{"compound": "LaAg2Zn", "space_group": "R-3m", "system": "on the lattice of SrAg2Zn", "method": "LAK", "density of states within about 0.2 eV of the Fermi energy [states/eV per atom]": 0.820, "⟨vF⟩ [10⁵ m/s]": 4.163}
{"compound": "CrB-type VB", "space_group": "Cmcm, no. 63", "system": "(100) biaxial strain, ε∥ = +2.4%, ε⊥ = 0", "method": "PBEsol", "density of states within about 0.2 eV of the Fermi energy [states/eV per atom]": 0.332, "⟨vF⟩ [10⁵ m/s]": 3.861, "elastic strain energy [meV/atom]": 22.26, "⟨σ∥⟩ (tension positive) [GPa]": 15.86}
{"compound": "CsCl-type RuTi", "system": "+6.75% [001]/[110] shear strain", "method": "vdW-DF2", "density of states within about 0.2 eV of the Fermi energy [states/eV per atom]": 0.304, "⟨vF⟩ [10⁵ m/s]": 6.344, "elastic strain energy [meV/atom]": 15.67, "shear stress [GPa]": 4.862}
{"compound": "Ti3NbNi2 intermetallic", "space_group": "P4/mmm, no. 123", "method": "HSEsol", "density of states within about 0.2 eV of the Fermi energy [states/eV per atom]": 0.879}
{"compound": "ScTiCo4Al2 intermetallic", "space_group": "P4/mmm, no. 123", "method": "r2SCAN", "density of states within about 0.2 eV of the Fermi energy [states/eV per atom]": 0.414, "spin polarisation near the Fermi level [%]": 94.24, "maximum local spin moment [μ_B]": 0.524}
{"compound": "Sc2PBi", "space_group": "P63/mmc, no. 194", "system": "at 1.5 gigapascals", "method": "PBEsol", "density of states within about 0.2 eV of the Fermi energy [states/eV per atom]": 0.653}
{"compound": "CuSn4 intermetallic", "space_group": "Ccce, no. 68", "system": "under uniaxial strain of +1% in the [010] direction", "method": "r2SCAN", "density of states within about 0.2 eV of the Fermi energy [states/eV per atom]": 0.406, "elastic strain energy [meV/atom]": 0.886, "uniaxial stress (+ tensile, − compressive) [GPa]": 0.796}
{"compound": "W2Ru intermetallic", "space_group": "P4/mmm, no. 123", "system": "at the lattice parameters of Ta2Ru", "method": "HSE06", "density of states within about 0.2 eV of the Fermi energy [states/eV per atom]": 0.980}
{"compound": "ordered Ta3Te1.5S0.5", "space_group": "Amm2, no. 38", "system": "under uniaxial strain of -3% in the [010] direction", "method": "r2SCAN+D3(BJ)", "density of states within about 0.2 eV of the Fermi energy [states/eV per atom]": 0.564, "uniaxial stress (+ tensile, − compressive) [GPa]": -6.725}
{"compound": "LaPtPdIn intermetallic", "space_group": "R3m, no. 160", "method": "LDA", "density of states within about 0.2 eV of the Fermi energy [states/eV per atom]": 0.516, "⟨vF⟩ [10⁵ m/s]": 5.444}
{"compound": "CaMgZn2Al intermetallic", "space_group": "I-4m2, no. 119", "method": "r2SCAN+D3(BJ)-ATM", "density of states within about 0.2 eV of the Fermi energy [states/eV per atom]": 0.458}
{"compound": "MoGeAs", "space_group": "P4/nmm, no. 129", "method": "HSE06", "density of states within about 0.2 eV of the Fermi energy [states/eV per atom]": 0.500}
{"compound": "La2SbTe", "space_group": "R3m", "method": "HSE06", "density of states within about 0.2 eV of the Fermi energy [states/eV per atom]": 0.627, "⟨vF⟩ [10⁵ m/s]": 3.581}
{"compound": "PtAl4 intermetallic", "space_group": "I4/mmm, no. 139", "method": "r2SCAN", "density of states within about 0.2 eV of the Fermi energy [states/eV per atom]": 0.319, "Hill-averaged shear modulus GH [GPa]": 69.14, "Hill-averaged Young's modulus [GPa]": 174.2, "C11 [GPa]": 242.1, "C12 [GPa]": 47.74, "C13 [GPa]": 65.11}
{"compound": "Nb2Ni intermetallic", "space_group": "I4/mcm, no. 140", "system": "ε_biax = +0.8% in the (100) plane", "method": "PBEsol", "density of states within about 0.2 eV of the Fermi energy [states/eV per atom]": 1.192, "elastic strain energy [meV/atom]": 1.641, "⟨σ∥⟩ (tension positive) [GPa]": 2.163}
{"compound": "indium vanadium selenide (InVSe2)", "space_group": "P-6m2, no. 187", "system": "+1.5% [0001]/[1-100] shear strain", "method": "SCAN", "density of states within about 0.2 eV of the Fermi energy [states/eV per atom]": 0.561, "⟨vF⟩ [10⁵ m/s]": 3.578}
{"compound": "GaNb2C MAX phase", "space_group": "P63/mmc, no. 194", "method": "r2SCAN+D3(BJ)-ATM+SOC", "density of states within about 0.2 eV of the Fermi energy [states/eV per atom]": 0.418}
{"compound": "lanthanum palladium gallium silicide (LaPdGa2Si)", "space_group": "I4mm, no. 107", "method": "TM", "density of states within about 0.2 eV of the Fermi energy [states/eV per atom]": 0.332}
{"compound": "Pb2Te3", "space_group": "R-3m", "method": "vdW-DF3-opt1", "density of states within about 0.2 eV of the Fermi energy [states/eV per atom]": 0.839}
{"compound": "titanium vanadium silicide (Ti2VSi3)", "space_group": "Amm2, no. 38", "system": "ε_biax = +0.8% in the (100) plane", "method": "TASK", "density of states within about 0.2 eV of the Fermi energy [states/eV per atom]": 0.518}
{"compound": "LaPt5Al2 intermetallic", "space_group": "I4/mmm, no. 139", "method": "LDA", "density of states within about 0.2 eV of the Fermi energy [states/eV per atom]": 0.284}
{"compound": "TaNbSi3As", "space_group": "Cm", "system": "on the lattice of TaNbAsP3", "method": "r2SCAN+SOC", "density of states within about 0.2 eV of the Fermi energy [states/eV per atom]": 0.676}
{"compound": "TaRu2 intermetallic", "space_group": "P-6m2, no. 187", "method": "r2SCAN", "density of states within about 0.2 eV of the Fermi energy [states/eV per atom]": 0.987, "intraband plasma frequency ωp (isotropic average) [eV]": 5.700, "ab-plane unscreened plasma frequency [eV]": 6.551, "intraband plasma energy for polarisation parallel to the c axis [eV]": 3.409, "direction-averaged ρλ [10⁻¹⁶ Ω m²]": 8.062, "ρλ figure of merit for basal-plane transport [10⁻¹⁶ Ω m²]": 6.239}
{"compound": "ZnZr3 intermetallic", "space_group": "P63/mmc, no. 194", "method": "r2SCAN+SOC", "remark": "doubtful: the average over energy may be far from the value at the Fermi level itself, and can even change the other way", "density of states within about 0.2 eV of the Fermi energy [states/eV per atom]": 1.171}
{"compound": "ordered TaSi0.5Ge0.5", "space_group": "Amm2, no. 38", "method": "LAK", "density of states within about 0.2 eV of the Fermi energy [states/eV per atom]": 0.553}
{"compound": "Ti3Ir2CoAl3 intermetallic", "space_group": "P-62m, no. 189", "method": "BLYP", "density of states within about 0.2 eV of the Fermi energy [states/eV per atom]": 0.531, "spin polarisation near the Fermi level [%]": 11.97, "maximum local spin moment [μ_B]": 0.457}
{"compound": "δ-SnAu", "system": "under uniaxial strain of +1% in the [1-100] direction", "method": "HISS", "density of states within about 0.2 eV of the Fermi energy [states/eV per atom]": 0.301, "⟨vF⟩ [10⁵ m/s]": 11.97, "elastic strain energy [meV/atom]": -0.109, "uniaxial stress (+ tensile, − compressive) [GPa]": 0.151}
{"compound": "molybdenum vanadium sulfide (MoV2S6)", "space_group": "R-3, no. 148", "method": "HSE06", "density of states within about 0.2 eV of the Fermi energy [states/eV per atom]": 0.448}
{"compound": "tungsten vanadium carbide (WV2C2)", "space_group": "R-3m, no. 166", "method": "PBEsol", "density of states within about 0.2 eV of the Fermi energy [states/eV per atom]": 0.729, "Hill-averaged shear modulus GH [GPa]": 140.0, "Hill-averaged Young's modulus [GPa]": 357.7, "C11 [GPa]": 504.2, "C12 [GPa]": 128.7, "C13 [GPa]": 175.8}
{"compound": "Hf4GeC2S", "space_group": "P-6m2, no. 187", "method": "HSE06", "density of states within about 0.2 eV of the Fermi energy [states/eV per atom]": 0.274}
{"compound": "BaIn2Ga2 intermetallic", "space_group": "I4/mmm, no. 139", "system": "ε_biax = +2.4% in the (110) plane", "method": "r2SCAN+D3(BJ)", "density of states within about 0.2 eV of the Fermi energy [states/eV per atom]": 0.247}
{"compound": "Mo2AlRh intermetallic", "space_group": "I4/mmm, no. 139", "method": "LDA", "density of states within about 0.2 eV of the Fermi energy [states/eV per atom]": 0.590, "⟨vF⟩ [10⁵ m/s]": 5.500}